| crystal | space group | case | theory | remark | result |
|---|---|---|---|---|---|
| Ba₂LaAg₆ | - | film, in (101̄0) orientation,, t_film ≈ 7 Å, surface ∥ parent {11-20}_hex, Hg replacing the outermost Ag | DFT (r2SCAN) | doubtful | average DOS within approximately ±0.2 eV of the Fermi level 0.852 states/eV per atom |
| VRh | P4/mmm | (101) surface, 4.3 Å film | hybrid DFT (HSE06) | doubtful: the cells may differ in a second way, such as a distortion that only some of them made, so their differences needn't come from the stated change | average DOS within approximately ±0.2 eV of the Fermi level 1.066 states/eV per atom |
| Au₂Ga₂Sn(0001) surface | P6₃/mmc | 6.4 Å thick | DFT-PBEsol | doubtful | average DOS within approximately ±0.2 eV of the Fermi level 0.573 states/eV per atom |
| BaGa₃ | - | film, in (101̄1) orientation,, around 7 angstroms thick, outermost gallium swapped out for germanium | SOGGA | - | average DOS within approximately ±0.2 eV of the Fermi level 0.322 states/eV per atom |
| Ag₄CuAl₃(110) surface | P2/m | 9.8 Å thick | hybrid DFT (HSE06) | - | average DOS within approximately ±0.2 eV of the Fermi level 0.241 states/eV per atom |
| Pd₃AuZn₄(110) surface | P4/mmm | 6.1 Å thick | DFT-PBEsol | - | average DOS within approximately ±0.2 eV of the Fermi level 0.340 states/eV per atom |
| TiNbC(112̄0) surface | R3m | 6.2 Å thick | DFT-PBEsol | - | average DOS within approximately ±0.2 eV of the Fermi level 1.018 states/eV per atom |
| Co2Ni2Cu | P-3m1 | (10-10) surface, 4.3 Å film | DFT-PBEsol | - | average DOS within approximately ±0.2 eV of the Fermi level 1.296 states/eV per atom; DOS spin polarization near EF -74.77 %; max. atomic spin moment ms 1.920 Bohr magnetons |
| CoCu5Al | I4mm | - | hybrid DFT (HSE06) | - | average DOS within approximately ±0.2 eV of the Fermi level 0.247 states/eV per atom; DOS spin polarization near EF -9.37 %; max. atomic spin moment ms 2.218 Bohr magnetons |
| Pt₇Ni₂(112̄0) surface | P3̄1m | 7.1 Å thick | DFT (r2SCAN) | - | average DOS within approximately ±0.2 eV of the Fermi level 1.052 states/eV per atom; DOS spin polarization near EF -34.01 %; max. atomic spin moment ms 1.256 Bohr magnetons |
| HgSnBi2 | Fm-3m | (110) surface, 5.4 Å film | DFT-PBEsol | doubtful | average DOS within approximately ±0.2 eV of the Fermi level 0.330 states/eV per atom |
| Ca₂AlSi(010) surface | Amm2 | 6.6 Å thick | r2SCAN+D3(BJ)-ATM | - | average DOS within approximately ±0.2 eV of the Fermi level 0.554 states/eV per atom |
| FeCoNi₂ | P3̄m1 | - | optB88-vdW | - | average DOS within approximately ±0.2 eV of the Fermi level 1.052 states/eV per atom; average Fermi velocity 2.888 10⁵ m/s; DOS spin polarization near EF -67.31 %; max. atomic spin moment ms 2.520 Bohr magnetons |
| CaAg₂In(101̄0) surface | P6₃/mmc | 4.1 Å thick | hybrid DFT (HSE06) | doubtful | average DOS within approximately ±0.2 eV of the Fermi level 0.364 states/eV per atom |
| Ti₂Nb₃Ru₅ | C2/m | - | DFT-PBEsol | - | average DOS within approximately ±0.2 eV of the Fermi level 0.697 states/eV per atom; arithmetic mean of the Voigt and Reuss shear moduli 85.52 GPa; E_VRH 230.0 GPa; νH 0.345; aggregate compressional wave velocity VP 6.069 km/s; transverse acoustic velocity vT in polycrystalline form 2.955 km/s |
| Sc6Zn5Sn | Cmmm | (010) surface, 7.1 Å film | DFT (r2SCAN) | - | average DOS within approximately ±0.2 eV of the Fermi level 0.915 states/eV per atom |